the study of adsorption in HSE06 (starting from r2SCAN's structures) predicts that the (0001) face of Mg2Zn [#147] (remark: on one of two sides that nearly tie) has an adsorption energy E_ads of OH calculated with the HSE06 hybrid functional of -1.37 eV and an atomic chlorine adsorption energy minus OH adsorption energy with the HSE06 hybrid functional of -0.30 eV.

the study of adsorption in HSE06 (starting from r2SCAN's structures) predicts that the (10-14) surface of NdAlO3 [R-3c] (slab: large) has an adsorption energy E_ads of OH calculated with the HSE06 hybrid functional of 1.32 eV.

the study of adsorption in HSE06 (starting from r2SCAN's structures) predicts that the (10-14) surface of rhombohedral LaAlO3 [R-3c] (slab: large) has an adsorption energy E_ads of OH calculated with the HSE06 hybrid functional of 1.29 eV.

the study of adsorption in HSE06 (starting from r2SCAN's structures) gives the (10-14) face of rhombohedral LaFeO3 an adsorption energy E_ads of OH calculated with the HSE06 hybrid functional of 0.79 eV.